Computed values

Al₂MgN (space group P6₃/mmc) / r²SCAN (remark: doubtful) / formation energy per atom -0.44 eV per atom
C5H5ClIN (space group P21/m) / PET-MAD-S 1.6+D3(BJ) (machine-learned potential) / formation energy per atom -0.14 eV per atom